Crystal & System & Theory & Remark & Transition level above valence band of 4H-SiC (+3/+1) [eV] & Transition level above valence band of 4H-SiC (+1/0) [eV] & Transition level above valence band of 4H-SiC (0/-1) [eV] \\
\hline
O_C–H complex near the interface between SiO$_2$ and the polar faces of 4H-SiC & distance from interface 1 4.2 Å, within 4H-SiC, (0001) Si-face in contact with SiO$_2$ & hybrid DFT (HSE06) & one site in one model; this method missed its lab check & 0.16 & 2.81 & 2.93 \\